| Formula | Space group | System | Theory | Remark | Result |
|---|---|---|---|---|---|
| KCs3I4 | Cmmm | - | DFT (PBEsol) | doubtful | harmonic average of the effective mass of holes over crystal directions 1.075 m_e |
| monoclinic HfPtS₂Se₂ | Cm | - | rVV10 | doubtful | harmonic average of the effective mass of holes over crystal directions 0.602 m_e |
| tetragonal Na₃AlF₆ | I4/mmm | - | hybrid DFT (HSE06) | doubtful | harmonic average of the effective mass of holes over crystal directions 5.625 m_e |
| trigonal CdNi₂Br₆ | P-31m | - | SCAN | doubtful | harmonic average of the effective mass of holes over crystal directions 0.925 m_e |
| tetragonal LiBSe₂ | I-42d | -1% [001] uniaxial strain | DFT (r2SCAN) | - | harmonic average of the effective mass of holes over crystal directions 0.389 m_e; median photon energy of the optical transitions 6.386 eV; E_strain 0.262 meV per atom; uniaxial stress (tension positive) -0.426 GPa |
| cubic RbKZnTe | F-43m | at the lattice parameters of RbKHgTe | DFT (r2SCAN) | - | harmonic average of the effective mass of holes over crystal directions 0.604 m_e; polycrystalline shear modulus in the Voigt-Reuss-Hill approximation 8.38 GPa; modulus of elasticity (Hill average) 20.99 GPa; elastic stiffness constant C11 22.11 GPa; elastic stiffness constant C12 10.14 GPa |
| orthorhombic Ga₂SeTe₂ | Imm2 | +0.75% [100] uniaxial strain | hybrid DFT (HSE06) | doubtful | harmonic average of the effective mass of holes over crystal directions 0.429 m_e |
| InAlSb2 | R3m | +2% biaxial strain in the (0001) plane | mBJ | - | harmonic average of the effective mass of holes over crystal directions 0.145 m_e |
| orthorhombic Ba₂HfS₄ | Pbam | - | DFT (LDA) | - | harmonic average of the effective mass of holes over crystal directions 0.567 m_e |
| hexagonal ZnSnSSe | P6₃mc | +1% biaxial strain in (0001), no Poisson relaxation | MS-PBEl | - | harmonic average of the effective mass of holes over crystal directions 0.656 m_e |
| C5FeO5 | C2/c | - | DFT (LDA) | doubtful | harmonic average of the effective mass of holes over crystal directions 6.589 m_e |
| Pb4SSe3 | Cmmm | - | TM | doubtful | harmonic average of the effective mass of holes over crystal directions 0.119 m_e |